* SiH<sub>2</sub>OH* → SiH<sub>2</sub>* + OH* on hex. MoSi<sub>2</sub>(10-11) (Si-term.): optB88-vdW//rev-vdW-DF2 (remark: the same calculation in rev-vdW-DF2 missed its lab check; the surface itself rearranges) barrier height from the adsorbed reactant to the transition state 0.11 eV
* reaction Ru(chd)* → Ru(cyclo[CH2CHCHCHCHCH])* + H* on Al-terminated RuAl(100), chd: 1,3-cyclohexadiene: optB88-vdW//rev-vdW-DF2 (remark: the same calculation in rev-vdW-DF2 missed its lab check; the barrier may be too low, as DFT didn't follow the whole path) barrier height from the adsorbed reactant to the transition state 0.63 eV
* CH<sub>3</sub>CH<sub>2</sub>CH<sub>2</sub>CH<sub>3</sub>* → CH<sub>3</sub>CH<sub>2</sub>CH<sub>2</sub>CH<sub>2</sub>* + H* on Rh(211): rev-vdW-DF2 (remark: this method missed its lab check) barrier height from the adsorbed reactant to the transition state 0.52 eV, E<sub>a</sub>,app (from the gas-phase reactant) -0.14 eV
* dissociation of adsorbed SiCl<sub>3</sub>F into adsorbed SiCl<sub>2</sub>F and adsorbed Cl on the Si-terminated (021) surface of C49-TiSi<sub>2</sub> (indexed with a < c < b): RPBE//rev-vdW-DF2 (remark: the saddle is mainly another motion than the bond's breaking; the reactant is unbound in this method, so this means little) barrier height from the adsorbed reactant to the transition state 0.87 eV
* AlH(N(CH<sub>3</sub>)<sub>3</sub>)(ads) → AlH(ads) + N(CH<sub>3</sub>)<sub>3</sub>(ads) on CoAl(110) (Al/Co-terminated): rev-vdW-DF2 (remark: this method missed its lab check; further bonds break past the saddle) barrier height from the adsorbed reactant to the transition state 1.22 eV
* Si<sub>2</sub>H<sub>6</sub>(ads) → SiH<sub>3</sub>SiH<sub>2</sub>(ads) + H(ads) on acetylacetonate-covered Ru(0001) (1.9 ligands/nm²), 1.59 nm² cell, acac: acetylacetonate: optB88-vdW//rev-vdW-DF2 (remark: the same calculation in rev-vdW-DF2 missed its lab check on clean surfaces' barriers; an adsorbate has partly split; it may split as it lands) barrier height from the adsorbed reactant to the transition state 0.01 eV
* reaction [CH3][N]1[Si]2[N]([CH3])[C]12[CH3]* → cyclo[C(CH3)N(CH3)SiN(CH3)]* on Ir(111): rev-vdW-DF2 (remark: this method missed its lab check; an earlier saddle may be higher; further bonds break past the saddle) barrier height from the adsorbed reactant to the transition state 1.00 eV
* CH<sub>3</sub>CH(CH<sub>3</sub>)N* → CH<sub>3</sub>C(CH<sub>3</sub>)N* + H* on Cu(111): r2SCAN+rVV10//rev-vdW-DF2 (remark: the same calculation in rev-vdW-DF2 missed its lab check) barrier height from the adsorbed reactant to the transition state 0.88 eV